Simulation summary

When La₂Rh₄PdAs₃ in P4̄m2 is calculated with r2SCAN, the lightness in the CIE L*a*b* color space is 75, the a* coordinate in CIELAB color space is 2, the CIE b* is 3 and the C* value in CIELAB color space is 4.

We ran r2SCAN on MoCrNiRh in Pmmm and found that its lightness in the CIE L*a*b* color space is 85, its a* coordinate in CIELAB color space is 0.00, its CIE b* is -1 and its C* value in CIELAB color space is 1.

When Fe₆GeSi in P4/mmm is calculated with r2SCAN, the lightness in the CIE L*a*b* color space is 78, the a* coordinate in CIELAB color space is 0.00, the CIE b* is 2 and the C* value in CIELAB color space is 2.

We ran r2SCAN on CaMg₂Pd₂ in I4/mmm and found that its lightness in the CIE L*a*b* color space is 86, its a* coordinate in CIELAB color space is 2, its CIE b* is 9 and its C* value in CIELAB color space is 10.

We ran r2SCAN on TiNiIrZn in I4̄m2 and found that its lightness in the CIE L*a*b* color space is 79, its a* coordinate in CIELAB color space is 0.00, its CIE b* is 1 and its C* value in CIELAB color space is 1.

When Nb₂CrSi₂ in P4/mbm is calculated with r2SCAN, the lightness in the CIE L*a*b* color space is 77, the a* coordinate in CIELAB color space is 1, the CIE b* is 2 and the C* value in CIELAB color space is 2.

When Hf₂WNi in P4/mmm is calculated with r2SCAN, the lightness in the CIE L*a*b* color space is 79, the a* coordinate in CIELAB color space is -2, the CIE b* is 8 and the C* value in CIELAB color space is 8.

We ran r2SCAN on ZrRh6Zn5 in Cmmm and found that its lightness in the CIE L*a*b* color space is 76, its a* coordinate in CIELAB color space is 0.00, its CIE b* is 1 and its C* value in CIELAB color space is 1.

When Y₂Rh₆BC in Fm3̄m is calculated with r2SCAN, the lightness in the CIE L*a*b* color space is 79, the a* coordinate in CIELAB color space is -2, the CIE b* is -3 and the C* value in CIELAB color space is 4.

When HgBiSb in C2/m is calculated with r²SCAN+rVV10, the lightness in the CIE L*a*b* color space is 96, the a* coordinate in CIELAB color space is -1, the CIE b* is 3 and the C* value in CIELAB color space is 4.

We ran r2SCAN on Ba₄In₂P in I4/mmm and found that its lightness in the CIE L*a*b* color space is 66, its a* coordinate in CIELAB color space is -4, its CIE b* is 0.00 and its C* value in CIELAB color space is 4.

We ran r2SCAN on TiVMo₃ in Cmcm and found that its lightness in the CIE L*a*b* color space is 83, its a* coordinate in CIELAB color space is 0.00, its CIE b* is 2 and its C* value in CIELAB color space is 2.

When NiIr₃ in P6̄m2 is calculated with r2SCAN, the lightness in the CIE L*a*b* color space is 86, the a* coordinate in CIELAB color space is -1, the CIE b* is 1 and the C* value in CIELAB color space is 1.

When Sc₄GeTe₂S in P2/m is calculated with r2SCAN, the lightness in the CIE L*a*b* color space is 67, the a* coordinate in CIELAB color space is 2, the CIE b* is 5 and the C* value in CIELAB color space is 5.

When La₂ZnIn in P4/mmm is calculated with r2SCAN, the lightness in the CIE L*a*b* color space is 83, the a* coordinate in CIELAB color space is -7, the CIE b* is 3 and the C* value in CIELAB color space is 8.

We ran r2SCAN on LiCaPt2Si2 in P-3m1 and found that its lightness in the CIE L*a*b* color space is 86, its a* coordinate in CIELAB color space is -5, its CIE b* is 9 and its C* value in CIELAB color space is 11.

When Mg₂ZrIn₄Sn in I4/mmm is calculated with r2SCAN, the lightness in the CIE L*a*b* color space is 88, the a* coordinate in CIELAB color space is -1, the CIE b* is 1 and the C* value in CIELAB color space is 1.

When Mg₅MoRh₆ in Immm is calculated with r2SCAN, the lightness in the CIE L*a*b* color space is 82, the a* coordinate in CIELAB color space is -1, the CIE b* is -1 and the C* value in CIELAB color space is 2.

When ScCu₃Ga₂ in P6₃/mmc is calculated with r2SCAN, the lightness in the CIE L*a*b* color space is 81, the a* coordinate in CIELAB color space is -1, the CIE b* is 1 and the C* value in CIELAB color space is 2.

We ran r²SCAN+U+rVV10 on Fr2VI6 in R-3m and found that its lightness in the CIE L*a*b* color space is 44, its a* coordinate in CIELAB color space is -7, its CIE b* is -6 and its C* value in CIELAB color space is 9.

When Hf₄InSiC₂ in P6̄m2 is calculated with r2SCAN, the lightness in the CIE L*a*b* color space is 76, the a* coordinate in CIELAB color space is 2, the CIE b* is 6 and the C* value in CIELAB color space is 6.

We ran r2SCAN on Hf₃AgC in Cmcm and found that its lightness in the CIE L*a*b* color space is 76, its a* coordinate in CIELAB color space is -1, its CIE b* is 15 and its C* value in CIELAB color space is 15.

We ran r2SCAN on La₂Pt₃Sn in P6₃/mmc and found that its lightness in the CIE L*a*b* color space is 75, its a* coordinate in CIELAB color space is 6, its CIE b* is -4 and its C* value in CIELAB color space is 7.

We ran r²SCAN+rVV10 on NbTe₃ in Cmcm and found that its lightness in the CIE L*a*b* color space is 70, its a* coordinate in CIELAB color space is 1, its CIE b* is -6 and its C* value in CIELAB color space is 6.

When ScAu₆In in C2/m is calculated with r2SCAN, the lightness in the CIE L*a*b* color space is 84, the a* coordinate in CIELAB color space is 1, the CIE b* is 5 and the C* value in CIELAB color space is 5.

When Ti₄GaAs in P4/mcc is calculated with r2SCAN, the lightness in the CIE L*a*b* color space is 78, the a* coordinate in CIELAB color space is 0.00, the CIE b* is 5 and the C* value in CIELAB color space is 5.

When Ca₈Au₂In in C2/m is calculated with r2SCAN, the lightness in the CIE L*a*b* color space is 83, the a* coordinate in CIELAB color space is -1, the CIE b* is 3 and the C* value in CIELAB color space is 3.

We ran r2SCAN on AuGa2 in Fm-3m and found that its lightness in the CIE L*a*b* color space is 82, its a* coordinate in CIELAB color space is 0.00, its CIE b* is -11 and its C* value in CIELAB color space is 11.

We ran r2SCAN on HfTa6Mo2 in C2/m and found that its lightness in the CIE L*a*b* color space is 76, its a* coordinate in CIELAB color space is 2, its CIE b* is 1 and its C* value in CIELAB color space is 3.

When MgAgZn₄ in F4̄3m is calculated with r2SCAN, the lightness in the CIE L*a*b* color space is 89, the a* coordinate in CIELAB color space is -4, the CIE b* is -1 and the C* value in CIELAB color space is 4.

We ran r2SCAN on YZrRh₂ in P4/mmm and found that its lightness in the CIE L*a*b* color space is 71, its a* coordinate in CIELAB color space is 4, its CIE b* is 6 and its C* value in CIELAB color space is 7.

When Ti₅FeRh₄ in P4/mmm is calculated with r2SCAN, the lightness in the CIE L*a*b* color space is 75, the a* coordinate in CIELAB color space is 5, the CIE b* is -1 and the C* value in CIELAB color space is 5.